DFT results

formula & space group & case & theory & remark & result \\
\hline
uranium borocarbide (UBC) & Cmcm, #63 & - & TM & - & D(E) averaged from about 0.2 eV below to about 0.2 eV above EF 1.075 states/eV per atom \\
CrMnCu6 & P4/mmm, #123 & - & DFT (LDA) & not the ground state & D(E) averaged from about 0.2 eV below to about 0.2 eV above EF 0.639 states/eV per atom; spin polarisation in the vicinity of the Fermi level -45.16 %; largest on-site spin moment 3.418 μ_B \\
Rb2Sc2Bi2Te & I4/mmm, #139 & lattice fixed to that of Rb2Sc2Bi2Se & hybrid DFT (HSE06) & - & D(E) averaged from about 0.2 eV below to about 0.2 eV above EF 0.108 states/eV per atom \\
Si5C3 & P-4m2, #115 & pressurized to 6 GPa & vdW-DF-C09 & doubtful & D(E) averaged from about 0.2 eV below to about 0.2 eV above EF 0.240 states/eV per atom \\
LaGd5IrSe2 & Amm2, #38 & - & BEEF-vdW & - & D(E) averaged from about 0.2 eV below to about 0.2 eV above EF 1.211 states/eV per atom; spin polarisation in the vicinity of the Fermi level -33.02 %; largest on-site spin moment 6.884 μ_B \\
Sr3MgO & Pm-3m & - & hybrid DFT (HSE06) & - & D(E) averaged from about 0.2 eV below to about 0.2 eV above EF 0.516 states/eV per atom \\
Ir8Ni & I4/mmm, #139 & under uniaxial strain of +0.75% in the [100] direction & DFT-PBEsol & - & D(E) averaged from about 0.2 eV below to about 0.2 eV above EF 1.069 states/eV per atom; elastic strain energy 1.312 meV atom⁻¹; uniaxial stress (+ tensile, − compressive) 3.947 GPa \\
Ta2Co & I4/mcm, #140 & under uniaxial strain of +1.5% in the [110] direction & DFT-PBEsol & doubtful: the average over energy may be far from the value at the Fermi level itself, and can even change the other way & D(E) averaged from about 0.2 eV below to about 0.2 eV above EF 0.832 states/eV per atom \\